DFT results

The reaction B-C + HF → B-F + H-C of one molecule with one B-C bond in amorphous SiBCN (hydrogen content 8 at.%, cell composition Si28B24N54C8H10) (attack on B bonded to 2 N and 1 C, at one 1.55 Å bond chosen for a low-energy TS, the leaving C linked to 3 B and 1 Si with angles of 93°, 99° and 105° to that bond) was studied in transition-state theory on r²SCAN+rVV10 (remark: not checked against measurements; the glass is a bond-switching model; this glass's gap and easiest reactions may be those of defects; may be several orders of magnitude too high; no tunnelling or back reaction), where its log10 rate coefficient (s⁻¹, molecule already at the bond, 25 °C) equals -17.9 and its decadic logarithm of the rate in s⁻¹, normalised per bond, with the dissolved molecules in equilibrium with 1 bar of gas at 25 °C equals -17.9. the aqueous cleavage of the Si-Si bond of Si(OH)-Si at a corner of a ten-atom cage cut from silicon and capped with H, as on a (111) face (a cluster model of silicon) by water (associative mechanism, in pure water, 3 extra water molecules treated explicitly) was studied in LC-ωPBE-D3(BJ)/SMD//B3LYP-D4 (remark: this method missed its lab check), where its Gibbs free energy of the reactant complex relative to the separated reactants at 25 °C equals 13.2 kJ mol⁻¹, its G(first intermediate, adduct) − G(separated reactants) at 25 °C equals 99.7 kJ mol⁻¹, its relative free energy of the bond-cleaved second intermediate bearing a new group on its center (25 °C, sum of isolated reactants set to zero) equals 122.5 kJ mol⁻¹ and its ΔGPC relative to isolated reactants (T = 25 °C) equals -48.4 kJ mol⁻¹. The initial uptake of HfCl4 after the inhibitor bis(dimethylamino)dimethylsilane (100 Pa; a layer with a one-molecule gap in each cell wherever it stays) on bare W(110) vs. amorphous Si3N4, NH2 and NH densities 4.3 and 4.3 nm⁻² (at 10 Pa precursor) was studied in transition-state theory on r²SCAN+rVV10 (no better than guessing on published processes) (remark: this method missed its lab check on sticking probabilities; first steps on ideal surfaces, not a film's selectivity; one patch of a glass that a learned potential made; the slab has a lower form; this approach missed its lab check on selectivity; uptake on Si3N4 may be too high; uptake on W(110) may be too high), where its log10 of the uptake rate ratio of W(110) to Si3N4 at 150 °C equals 0.0, its log10 of the uptake rate ratio of W(110) to Si3N4 at 250 °C equals 0.0 and its log10 of the uptake rate ratio of W(110) to Si3N4 at 350 °C equals 0.0. The reaction Zr(OCH3)* + 3 F* → Zr vacancy + ZrF3(OCH3)(g) at a top Zr atom (originally bonded to 6 F) on β-ZrF4 (-111) facet (1.80 nm^2 surface supercell) was studied in r²SCAN+rVV10 (remark: not checked against measurements), where its E_des(etch product) equals 3.03 eV. polar orthorhombic (Pca21) Hf0.5Zr0.5O2 with Mg on 3.12% of the cation sites and compensating vacancies on 1.56% of the O sites ((111) film at 0% biaxial strain, one quasi-random Zr16Hf15MgO63 cell, uniform polarization reversal through the tetragonal structure) was studied in r²SCAN+rVV10, where its average displacement of the anions with respect to the cations equals 0.537 Å and its effective charge of an anion over its travel equals -1.96 e. interstitial H near the interface of amorphous SiO2 on amorphous InGaZnO4 (5.7 Å into the amorphous SiO2 from interface 1, bonded to 1 O at charge +1, bonded to 1 Si at charge -1) was studied in r²SCAN (remark: one site in one model; one charge is only metastable; its depth differs with its charge; the same calculation in HSE06 missed its lab check), where its defect level (+1/0) above EV of a-InGaZnO4 equals 3.73 eV. Within transition-state theory on optB88-vdW//r²SCAN+rVV10, the reaction [C4H9S]* + Ru(EtCp)2 → EtCp* + [C4H9S]Ru(EtCp) (Ru(EtCp)2 = bis(ethylcyclopentadienyl)ruthenium) at a full inhibitor layer of butanethiol (bound by BuSH + OH* → C4H9S* + H2O; 5.2 per nm²) on a-InGaZnO4 (6.9 OH/nm²) (A = 1.16 nm², P = 10 Pa) (remark: not checked against measurements; from a constrained structure, not a true saddle; one patch of a glass that a learned potential made; the final products' energy is unknown; the slab has a lower form; with estimated vibrations) is found to have a lg(r_net / s⁻¹) per site, competing pathways excluded, T = 150 °C of -29.1, a lg(r_net / s⁻¹) per site, competing pathways excluded, T = 250 °C of -23.8 and a lg(r_net / s⁻¹) per site, competing pathways excluded, T = 350 °C of -20.3. inward hopping of H at the Nb (110) facet (H coverage 1.6 × 10¹⁴ cm⁻², on-surface → subsurface (to 2.15 Å depth), lowest-energy site for each, w/o tunneling) was studied in rev-vdW-DF2 + harmonic transition-state theory, where its lg(k/s⁻¹) at 200 °C equals 3.2, its lg(k/s⁻¹) at 300 °C equals 5.0 and its lg(k/s⁻¹) at 400 °C equals 6.2.